{"compound": "SnHgPb2Te3Se", "space_group": "No. 6", "method": "DFT-r2SCAN", "formation energy per atom [eV atom⁻¹]": -0.36}
{"compound": "AgAu4Ni", "space_group": "No. 123", "method": "DFT-PBEsol", "formation energy per atom [eV atom⁻¹]": 0.00}
{"compound": "Hf5Fe4Cu", "space_group": "P4/mmm", "method": "DFT-r2SCAN", "formation energy per atom [eV atom⁻¹]": -0.12}
{"compound": "Pb7Sn2", "space_group": "P-31m", "method": "PET-MAD-S 1.6 (machine-learned potential)", "formation energy per atom [eV atom⁻¹]": 0.06}
{"compound": "Mo3Ti4", "space_group": "No. 12", "method": "r²SCAN+SOC", "remark": "doubtful: it includes the strain energy of another functional's geometry", "formation energy per atom [eV atom⁻¹]": -0.11}
{"compound": "ZnCd4S4Te", "space_group": "No. 44", "method": "r²SCAN+rVV10", "formation energy per atom [eV atom⁻¹]": -0.77}
{"compound": "Cd2Be3MgSe6", "space_group": "No. 1", "method": "DFT-r2SCAN", "formation energy per atom [eV atom⁻¹]": -0.91}
{"compound": "Ba5SrTiO8", "space_group": "Immm", "method": "DFT-PBEsol", "formation energy per atom [eV atom⁻¹]": -2.78}
{"compound": "Au8Hf", "space_group": "No. 139", "method": "vdW-DF2", "remark": "doubtful: it includes the strain energy of another functional's geometry", "formation energy per atom [eV atom⁻¹]": -0.02}
{"compound": "Sb2SeTe2", "space_group": "No. 2", "system": "two-dimensional structure, 1 layer", "method": "rVV10", "formation energy per atom [eV atom⁻¹]": -0.08}
{"compound": "Ga5PAs2Sb2", "space_group": "No. 8", "method": "MACE-MPA-0 (machine-learned potential)", "formation energy per atom [eV atom⁻¹]": -0.27}
{"compound": "GaBiSe3", "space_group": "No. 11", "method": "DFT-HSE06", "formation energy per atom [eV atom⁻¹]": -0.47}
{"compound": "CsC", "space_group": "Pnma", "method": "DFT-PBEsol", "formation energy per atom [eV atom⁻¹]": 0.33}
{"compound": "Zn3Ni2CoIr3Y6", "space_group": "No. 44", "method": "DFT-PBEsol", "formation energy per atom [eV atom⁻¹]": -0.60}
{"compound": "GaCuMn", "space_group": "No. 189", "method": "DFT-PBEsol", "formation energy per atom [eV atom⁻¹]": -0.04}
{"compound": "PtPd5Y2Si", "space_group": "No. 8", "method": "AM05", "remark": "doubtful: it includes the strain energy of another functional's geometry", "formation energy per atom [eV atom⁻¹]": -0.93}
{"compound": "Al2Cu4Y", "space_group": "No. 139", "method": "vdW-DF3-opt2", "remark": "doubtful: it includes the strain energy of another functional's geometry", "formation energy per atom [eV atom⁻¹]": -0.37}
{"compound": "Y2IrNi", "space_group": "P21/m", "method": "PET-OMat-S (machine-learned potential)", "formation energy per atom [eV atom⁻¹]": -0.67}
{"compound": "Zn2Ca2PbSrS6", "space_group": "No. 38", "method": "DFT-r2SCAN", "formation energy per atom [eV atom⁻¹]": -1.59}
{"compound": "tetragonal Zn3P2", "method": "PET-MAD-S 1.6 (machine-learned potential)", "formation energy per atom [eV atom⁻¹]": -0.29, "observed": "formation enthalpy = -38 kcal/mol, or -0.33 eV/atom (298 K)"}
{"compound": "K2BC3N3", "space_group": "No. 43", "method": "DFT (LDA)", "remark": "doubtful: it includes the strain energy of another functional's geometry", "formation energy per atom [eV atom⁻¹]": -0.26}
{"compound": "Ag3TeS3F", "space_group": "No. 160", "method": "SevenNet-0 (machine-learned potential)", "remark": "doubtful: it relaxed to a cell whose proportions differ from the given one's by over 8%", "formation energy per atom [eV atom⁻¹]": -0.33}
{"compound": "Cd2SiGePAs3", "space_group": "P1", "method": "rSCAN", "formation energy per atom [eV atom⁻¹]": -0.18}
{"compound": "chalcopyrite AlAgSe2", "method": "DFT (LDA)", "formation energy per atom [eV atom⁻¹]": -0.55}